{"compound": "telluronevskite (Bi3TeSe2)", "space_group": "P-3m1", "method": "HSE06", "computed E_g^SOC [eV]": 0.00}
{"compound": "cubic LaYMgZn", "space_group": "F-43m", "method": "r2SCAN", "interband imaginary permittivity ε″ at 3 eV": 13, "interband imaginary permittivity ε″ at 5 eV": 2.5}
{"compound": "orthorhombic Rb2Pd3HfS6", "space_group": "Fmmm", "method": "r2SCAN", "formation energy [eV atom⁻¹]": -1.17}
{"compound": "Ag5InSn", "space_group": "P4/mmm", "method": "r2SCAN", "V_zz at the In nucleus [×10²¹ V/m²]": -3.17, "asymmetry parameter of the electric field gradient at In": 0.00, "modulus of the indium nuclear quadrupole coupling e²Qq/h [MHz]": 59.2, "In NQR frequency ν_NQR (highest line) [MHz]": 9.86, "V_zz at the Sn nucleus [×10²¹ V/m²]": 3.81, "asymmetry parameter of the electric field gradient at Sn": 0.00}
{"compound": "hexagonal Pd5In", "space_group": "P-62m", "method": "r2SCAN", "average QTAIM atomic volume of Pd [Å³]": 15.9, "average QTAIM atomic volume of In [Å³]": 14.4}
{"compound": "rhombohedral Ti4NbN2", "space_group": "R-3m", "method": "r2SCAN", "plasma frequency ω_p [eV]": 3.18, "rms Fermi velocity ⟨v_F²⟩^(1/2) [×10⁵ m/s]": 3.13, "product of resistivity and mean free path [×10⁻¹⁶ Ω m²]": 17.2, "ω_p,min [eV]": 1.77, "Drude plasma energy (maximum over directions) [eV]": 3.68, "resistivity–mean free path product along the best axis [×10⁻¹⁶ Ω m²]": 13.3}
{"compound": "tetragonal Hf2MoIr", "space_group": "P4/mmm", "method": "r2SCAN", "modulus of the molybdenum nuclear quadrupole coupling e²Qq/h [MHz]": 4.94, "Mo NQR frequency ν_NQR (highest line) [MHz]": 1.48}
{"compound": "monoclinic Mg5CdO6", "space_group": "C2/m", "method": "r2SCAN", "electron density-of-states effective mass [m₀]": 0.34, "300 K effective density of conduction-band states N_C [cm⁻³]": 5e+18, "energy separation between the two lowest conduction bands [eV]": 3.53, "effective mass (holes) [m₀]": 1.3, "valence-band density-of-states effective mass [m₀]": 1.7, "valence band effective density of states N_v at 300 K [cm⁻³]": 5.7e+19}
{"compound": "cubic MgHfIrGa", "space_group": "F-43m", "method": "r2SCAN", "cell volume per atom [Å^3/atom]": 16.7}
{"compound": "olivine-type LiInGeO4", "method": "r2SCAN", "computed band gap [eV]": 3.17}
{"compound": "rhombohedral YAuAl4Ge2", "space_group": "R-3m", "method": "r2SCAN", "Y 4d PDOS at E_F (states/eV/Y atom)": 0.47, "Au 5d PDOS at E_F (states/eV/Au atom)": 0.022, "Al 3p PDOS at E_F (states/eV/Al atom)": 0.11, "Ge 4s PDOS at E_F (states/eV/Ge atom)": 0.013, "Ge 4p PDOS at E_F (states/eV/Ge atom)": 0.12}
{"compound": "trigonal Ac3Mg2VO9", "space_group": "P-3m1", "method": "r2SCAN", "effective mass of electrons [m₀]": 2.40}